First-principles data

We ran GGA-PBEsol on V₆AlSn (space group Pm3̄) and found that its formation energy is -0.12 eV per atom. We ran r2SCAN meta-GGA on AgTlGeF₆ (space group P312) and found that its formation energy is -2.23 eV per atom. We ran HSE06 hybrid DFT on ZrAuAl (space group F4̄3m) and found that its theoretical band gap is 0.90 eV. When SrCaCdAsP (space group Cmc2₁) is calculated with HISS+SOC (remark: doubtful), the electron effective mass is 0.17 electron masses. We ran r2SCAN meta-GGA on calcium hexafluorozirconate (space group R3̄) and found that its lowest optical phonon at the zone centre (negative if imaginary) is 19.80 cm⁻¹, its mean electronic relative permittivity is 1.899, its long-wavelength refractive index (mean over directions) is 1.378 and its birefringence (extraordinary less ordinary index) is 0.000. When Mg₃Hg₂SSe₄ (space group R3m) is calculated with PET-OMAD-S (machine-learned potential), the bulk modulus is 49 GPa. We ran GGA-PBEsol on OsPt₅ (space group Cmmm) and found that its elastic Debye temperature is 309.1 K. We ran GGA-PBEsol on GaAl₂N₃ (space group P6₃mc) (under biaxial strain of -0.5% in the (0001) plane) (remark: without LO-TO splitting) and found that its highest zone-center phonon is 843 cm⁻¹. When CuInAl₃GaS₈ (space group R3m) is calculated with r2SCAN meta-GGA, the density is 3.729 g/cm³, the mean distance to the nearest neighbour is 2.385 Å, the lattice constant a is 7.166 Å, the lattice constant c is 17.59 Å and the mean distance from the S site to its 4 nearest neighbours is 2.423 Å. When barium triselenide (space group Cmcm) is calculated with r2SCAN meta-GGA (remark: without LO-TO splitting), the highest zone-center phonon is 275 cm⁻¹. When ZrN (space group P-62m) (-1.2% biaxial strain in the (0001) plane) is calculated with r2SCAN-L, the density of states within about 0.2 eV of the Fermi level is 0.665 states/eV per atom, the energy relative to the unstrained cell is 5.427 meV/atom and the mean in-plane stress, positive in tension is -5.316 GPa. When Zr₂ZnAl₃ (space group P6₃/mmc) is calculated with r2SCAN meta-GGA, the phonon-limited resistivity at 300 K is 28.6 μΩ cm.